DFT results

gas-phase reaction Ru(C2H5)Cp(CO)2 + Si(OH)2(OSiH3)2 → Ru(OSi(OH)(OSiH3)2)Cp(CO)2 + C2H6, second reactant: a molecular model of a geminal silanol; surface modeled: silica by ωB97X-D3(BJ) -> molar reaction entropy Δ$_{r}$S at T = 298 K and p = 1 bar -47.9 J/(mol K), ΔZPE of reaction -0.2 kJ/mol
monoclinic Ga$_{2}$O$_{3}$, H–C complex (H$_{\mathrm{i}}$–C$_{\mathrm{O}}$), O site with Ga coordination number 3 and average bond distance 1.91 Å, supercell moment 0 μB for charge +3, 1 μB for charge +2, metastable atomic arrangement for charge +3 by DD-r2SCAN (remark: it has rearranged away from the named sites; one charge is never the lowest (negative U); the host also self-traps holes; such values missed their lab check) -> PL band width W(0 K) for hole capture by the +2 state 0.59 eV
single Bi adatom at a square-microfacet (A-type) step on the Re(0001) surface by transition-state theory on PBEsol with r2SCAN+rVV10's prefactor (remark: the same calculation in r2SCAN+rVV10 missed its lab check on barriers) -> k$_{hop}$,down per path (T = 25 °C) 2.7e+06 s⁻¹, k$_{hop}$,down per path (T = 100 °C) 3.7e+07 s⁻¹, k$_{hop}$,down per path (T = 250 °C) 7.4e+08 s⁻¹, k$_{hop}$,down per path (T = 400 °C) 3.9e+09 s⁻¹
beta-Si$_{3}$N$_{4}$ (0001) (clean surface), C atom (bonded to H, 2 C and Pt; one of 2 alike) of intact adsorbed Pt(MeCp)Me3, adsorption density 0.67 nm⁻² by PBEsol ΔSCF on r2SCAN+rVV10 geometries (remark: not checked against measurements; the surface is metastable, as it has a lower form; partly dissociated, with a bond stretched by over 18%; at best metastable, as a reacted form is lower) -> core-level C 1s binding-energy shift (relative to C bonded to H, 2 C and Pt in gaseous Pt(MeCp)Me3, a mean over 2 such atoms) -0.01 eV
clean (110) surface of rutile-phase SnO$_{2}$ following HF adsorption to a coverage of 7.0 molecules/nm², 1.29 nm² supercell by r2SCAN+rVV10 (remark: from a provisional projection; sensitive to the slab's thickness) -> initial-state average ICOHP of the back bonds to O left unbroken, for surface Sn that gains 1 added F neighbours -5.00 eV, final-state average ICOHP of the unbroken back bonds to O of surface Sn atoms having 1 added F neighbors -4.61 eV
α-cristobalite SiO$_{2}$(101) with a single-silanol surface concentration of 4.9 × 10¹⁴ cm⁻², reaction O-AlMe2* + H2 → O-AlHMe* + CH4 (co-reactant's ligand exchange; following O-H* + AlMe3 → O-AlMe2* + CH4; the grafted Al is bonded to one O and one OH of the surface), cell area 1.63 nm² by HSE06-D3(BJ)//r2SCAN+rVV10 (remark: r2SCAN+rVV10 missed its lab check on barriers; includes a rearrangement after desorption) -> overall energy barrier including desorption (largest rise from any state to a subsequent one) 1.69 eV
otherwise H-covered 3C-SiC(001)-2×1, reaction SiCl2(g) → SiCl2* (addition to dangling bonds; the Si atom bridges the two sites) at the two atoms of one dimer (bare Si and bare Si), 1.52 nm² cell by rev-vdW-DF2//r2SCAN+rVV10 (remark: not checked against measurements) -> energy of reaction, from isolated reactants to product -2.36 eV
bare Ni(111), ordered monolayer of the phosphonic acid C11H25O3P (R-PO(OH)2 → RPO3H* + ½ H2, R = undecyl), 3.85 molecules per nm², 1 per cell by rev-vdW-DF2 (remark: this kind of calculation missed its lab check) -> monolayer height, measured from the uncoated surface's highest atom to the molecules' highest atom with H omitted 12.3 Å
ferroelectric orthorhombic HfO$_{2}$, Ta–Al complex (Ta$_{\mathrm{Hf}}$–Al$_{\mathrm{Hf}}$), charge +1, spin 1/2, about C1 symmetry, nucleus: Al with 6 O at 1.91 to 1.99 Å, part of the defect, 1.95 Å from the atom with the most spin by PBEsol on HSE06 geometries (remark: the electron may be partly the host's own; the isotropic part lacks core polarization) -> ²⁷Al Fermi contact coupling A$_{iso}$ -22.6 MHz, axial part b of the aluminum-27 hyperfine interaction (A∥ = A$_{iso}$ + 2b) 0.66 MHz
bare α-Al2O3(0001), Cl atom (bonded to Al of the surface) of the adsorbed product of the step SiCl3* → SiCl2* + Cl* (earlier: Si2Cl6 dissociates at its bond to SiCl3; SiCl3 = trichlorosilyl), coverage 0.73 per nm² by r2SCAN+rVV10 (remark: the product may have lower forms) -> distance from adsorbate Cl to the bonded surface Al atom 2.13 Å, z − z(top heavy atom of the adsorbate-free surface) 2.7 Å
single Al adatom on Al(111) with 25% of the surface-layer atoms replaced by W by transition-state theory on r2SCAN+rVV10 (remark: not checked against measurements; the added element's arrangement is assumed; the prefactor is assumed, and may be tenfold off) -> adatom-surface atom exchange rate per path at 25 °C 1.8e+10 s⁻¹, adatom-surface atom exchange rate per path at 100 °C 5.4e+10 s⁻¹, adatom-surface atom exchange rate per path at 250 °C 1.8e+11 s⁻¹
S-doped 2H-MoSe$_{2}$ (P63/mmc, 6.25% of Se sites substituted, 2.0×10²¹ cm⁻³), bulk layered compound, periodic impurities in the neutral charge state, lattice vectors from r2SCAN+rVV10 before doping, SOC off by HSE06 on r2SCAN+rVV10 geometries (remark: not checked against measurements) -> number of mobile carriers per dopant in the bands of the host 0.00, calculated band gap of the pristine host 1.388 eV, calculated E$_{g}$ between filled and empty bands (doped supercell, sampled k-points) 1.384 eV
O adsorbed at 14.4 per nm² on H-terminated Ge(111) (one H on each top Ge), 1.25 nm² supercell by HSE06//r2SCAN+rVV10 (remark: a rebuilt layer, which a real surface needn't reach; r2SCAN+rVV10 missed its lab check on level shifts) -> vacuum potential energy step change from the unmodified surface, relative to the deep-slab potential 0.99 eV
an extra Ta atom in amorphous SiO2, charge 0, mean over cells by PBEsol on r2SCAN geometries (remark: not checked against measurements; a learned potential made the glass; a lower path may be missing) -> E$_{m}$ (10 Å, from lowest-energy site) 3.52 eV
Al$_{3}$Nb in No. 139, Re diffusion by exchange with a vacancy, begun from Re on an Al site and an Al vacancy, lowest pair configuration with Re relocated to an Nb site by optB86b-vdW on r2SCAN geometries (remark: the same calculation in r2SCAN missed its lab check; an upper bound) -> Q at fixed vacancy concentration 0.69 eV
ZrC in No. 225, Ta diffusion by exchange with a vacancy, on the Zr sublattice, in a pair with one Zr vacancy by r2SCAN meta-GGA -> QTAIM charge of Ta in the ground-state configuration 2.05 e, magnetic moment of the tantalum atom in the minimum-energy configuration 0 μB, ground-state relaxation volume -1.7 Å³, closest Ta-C contact in the lowest-energy structure 2.14 Å